{"formula": "TaV4", "case": "(110) slab, ~8 Å thick ({321} of the parent cubic lattice), outermost V replaced by Ti", "xc": "DFT (PBE)", "remark": "doubtful", "separation between a replacement atom and the closest atom in the rest of the thin film [Å]": 2.485}
{"formula": "In2O3", "sg": "Pbcn", "case": "(010) surface, 11.2 Å film", "xc": "DFT (PBE)", "⟨d_NN⟩ [Å]": 2.140, "geometric slab thickness excluding atomic radii [Å]": 10.68, "minimum distance between any two atoms [Å]": 2.043}
{"formula": "InGa3Al2Sb6", "sg": "P3m1, #156", "case": "neutral aluminum vacancy defect (site 1 of 2), 36-atom supercell, elemental reference states", "xc": "PET-OMat-S (machine-learned potential)", "ΔE_f [eV]": 2.23}
{"formula": "rutile GeO2", "case": "neutral germanium vacancy defect, 48-atom supercell, Ge-rich conditions", "xc": "r2SCAN meta-GGA", "ΔE_f [eV]": 12.76}
{"formula": "CdCl2-type NiCl2", "case": "isolated sheet, N = 2 layers", "xc": "DFT-LDA", "calculated energy gap [eV]": 0.62, "experiment": "bulk NiCl2 (R-3m): band gap = 4.7 eV"}
{"formula": "Sr2HfRuO6", "sg": "I4/m", "xc": "r2SCAN meta-GGA", "density of states within about 0.4 eV of the Fermi energy [states/eV per atom]": 0.248, "spin polarization near the Fermi level [%]": -99.33, "max. atomic spin moment m_s [Bohr magnetons]": 1.484}
{"formula": "Pd", "case": "(10-10) film, about 9 Å thick, with Ni for the outermost Pd", "xc": "DFT-LDA", "work function φ [eV]": 5.24}
{"formula": "Fe3NiB4", "sg": "Pm, #6", "xc": "DFT (PBEsol)", "ΔE_f [eV/atom]": -0.43}
{"formula": "ordered AlAs0.25P0.75", "sg": "P-43m, #215", "xc": "PET-OMAD-S (machine-learned potential)", "aggregate compressional wave velocity V_P [km s⁻¹]": 6.978, "transverse sound velocity v_t of the polycrystalline aggregate [km s⁻¹]": 3.858, "elastic Debye temperature θ_D [K]": 463.6}
{"formula": "Ru2CoCuAl8", "sg": "P4/mmm, #123", "case": "neutral ruthenium vacancy defect (next to 8 Al and 2 Co), 24-atom supercell, elemental reference states", "xc": "SevenNet-0 (machine-learned potential)", "ΔE_f [eV]": 1.85}
{"formula": "rock salt CdS(110) surface", "case": "17.2 Å thick", "xc": "DFT (PBE)", "remark": "doubtful: it includes the strain energy of another functional's geometry", "surface energy σ [J m-2]": 0.56}
{"formula": "HgZnTe2", "sg": "P3m1", "case": "neutral O interstitial, 36-atom cell, from the pure elements", "xc": "SevenNet-0 (machine-learned potential)", "ΔE_f [eV]": -0.47}
{"formula": "Mo3S4Se2", "sg": "Cm, #8", "case": "isolated sheet, N = 2 layers", "xc": "r2SCAN meta-GGA", "remark": "doubtful", "E_vac − E_CBM [eV]": 3.84}
{"formula": "IrCuAl2", "case": "(110) slab, thickness: approx. 8 Å", "xc": "DFT (PBEsol)", "density of states within about 0.2 eV of the Fermi energy [states/eV per atom]": 0.422}
{"formula": "rock salt LaTe(110) surface", "sg": "Fm-3m, #225", "case": "11.3 Å thick", "xc": "r2SCAN meta-GGA", "surface energy σ [J m-2]": 0.78}
{"formula": "WMo3S4Se4", "sg": "P3m1, #156", "case": "neutral selenium vacancy defect (site 3 of 4), supercell size: 36 atoms", "xc": "PBE+D3(BJ)", "mean radial displacement of the defect's first coordination shell (positive outward) [Å]": -0.058, "largest host-atom relaxation distance [Å]": 0.066}